## F₂KLi (C2/m, No. 12)
DFT (LDA) results
remark: doubtful: it includes the strain energy of another functional's geometry
energy of mixing ΔE_mix (reference states: KF and LiF, both in space group Fm3̄m): 106.9 meV/atom

## MoNb₅ (Cmmm, No. 65)
DFT-r2SCAN results
remark: without LO-TO splitting
highest-frequency Γ mode without LO–TO splitting: 234 cm⁻¹

## AuIrTi₄ (P4/mmm, No. 123)
DFT (LDA) results
density of states within about 0.2 eV of the Fermi energy: 0.495 states/eV per atom

## C₂Hf₃N₂Nb (Pmm2, No. 25)
PBEsol+DMFT results
highest long-lived on-site d-electron moment in the paramagnetic (PM) phase: 0.076 Bohr magnetons
largest equal-time local magnetic moment of any d shell: 1.657 Bohr magnetons
mass enhancement m*/m: 1.041

## CdCo₂P₂ (I4/mmm, No. 139)
DFT-HSE06 results
remark: without LO-TO splitting
highest-frequency Γ mode without LO–TO splitting: 519 cm⁻¹

## Ag₂Cl₆InNa (R3, No. 146), ε_biax = -4.5% in the (0001) plane
r2SCAN+D3(BJ) results
remark: without LO-TO splitting
highest-frequency Γ mode without LO–TO splitting: 285 cm⁻¹

## Ag₃CsSe₂ (P3̄m1, No. 164)
DFT-PBEsol results
n_avg (long-wavelength limit, mean over directions): 2.296
signed birefringence (nε − nω): -0.346

## Ag₅Ba₂BiS₃Se₃ (Cm, No. 8)
DFT-r2SCAN results
average volume per atom: 25.0 A^3/atom

## NiTi₂W (Fm3̄m, No. 225)
MACE-MPA-0 (machine-learned potential) results
average volume per atom: 14.7 A^3/atom

## Br₆Li₂RbSb (R3̄, No. 148), +1.6% (0001) biaxial strain, out-of-plane dimension fixed
DFT-HSE06 results
calculated electronic band gap: 3.66 eV

## Sr3PtO4 (I4/mmm)
WC results
calculated minimum direct band gap: 2.355 eV

## Rh₂Sc₃ (P3̄m1, No. 164)
DFT-HSE06 results
density of states within about 0.2 eV of the Fermi energy: 0.556 states/eV per atom